| compound | space group | case | theory | remark | ΔE_b for electron capture, q = -1 (classical, from potential energy curves along the configuration coordinate) [eV] | Marcus activation energy for electron capture by the defect in charge state -1 [eV] |
|---|---|---|---|---|---|---|
| monoclinic HfO2 | P21/c | Au on Hf's site, net spin 0 μB at charge -1 and 1 μB at charge -2 | HISS | such barriers missed their lab check, and real ones can be far lower | 0.21 | 0.20 |